Within rev-vdW-DF2, an ordered monolayer of the phosphonic acid C11H23O3P (R-PO(OH)2 → RPO3H* + H*, R = undec-10-enyl, H* on a surface anion) on clean rutile TiO2(110) slab (1-molecule cell, 2.61 molecules/nm²) (remark: sensitive to the slab's thickness) is found to have a number of gauche bonds in the tails of 0 per cell, a mean number of bonds to the surface of 2 per molecule and a mean bond length from the molecule's O to the surface's Ti of 2.04 Å.